First-principles data

hybrid DFT (HSE06) gives the RhPtNiGa (110) surface in F-43m, No. 216 (4.2-Å-thick slab) (remark: doubtful: the cells may be in different spin or electronic states, so their differences needn't come from the stated change) a net magnetic moment of 0.49 μB/atom.

DFT (r2SCAN) gives Fe10Si in C2/m, No. 12 a net magnetic moment of 2.29 μB/atom.

HSEsol gives a freestanding sheet of HfZrVS6 in Cm, No. 8 (2L) a net magnetic moment of 0.11 μB/atom.

HISS gives the Pt5Ni7 (001) surface in C2/m, No. 12 (5.5-Å-thick slab) (remark: doubtful: the cells may be in different spin or electronic states, so their differences needn't come from the stated change) a net magnetic moment of 0.69 μB/atom.

DFT-LDA gives Co5Pd2 in C2/m a net magnetic moment of 1.28 μB/atom.

OFR2 gives Rb2RuI6 in Fm-3m, No. 225 a net magnetic moment of 0.22 μB/atom.

DFT (r2SCAN) gives a (100) film of FeCo4Ge (about 15 Å thick (on the ordered crystal's own axes), with Pt for the outermost Co) a net magnetic moment of 1.32 μB/atom.

DFT-LDA predicts that NiCo3 in Pm-3m has a net magnetic moment of 1.37 μB/atom.

PBEsol+SOC gives Fe2IrAl3 in P4/mmm, No. 123 a net magnetic moment of 0.20 μB/atom.

hybrid DFT (HSE06) predicts that the BaMn2Bi2 (100) surface in I4/mmm, No. 139 (9.1-Å-thick slab) (remark: not the ground state) has a net magnetic moment of 1.86 μB/atom.

DFT (r2SCAN) gives the BaCoO3 (100) surface in Cmcm, No. 63 (11.4-Å-thick slab) a net magnetic moment of 0.60 μB/atom.

DFT (r2SCAN) predicts that Y2NiF8 in C2/m, No. 12 has a net magnetic moment of 0.18 μB/atom.

DFT (PBEsol) predicts that Co5Cu in Pm, No. 6 (remark: doubtful: it relaxed to a cell whose proportions differ from the given one's by over 8%) has a net magnetic moment of 1.29 μB/atom.

hybrid DFT (HSE06) gives the Fe2Co (10-10) surface in P-3m1, No. 164 (3.4-Å-thick slab) a net magnetic moment of 2.74 μB/atom.

HISS gives the (100) surface of Co3Pt4Ni in I4/mmm (5.7 Å film) a net magnetic moment of 1.23 μB/atom.

hybrid DFT (HSE06) gives the BaMn2Ge2 (101) surface in I4/mmm, No. 139 (11.5-Å-thick slab) a net magnetic moment of 1.56 μB/atom.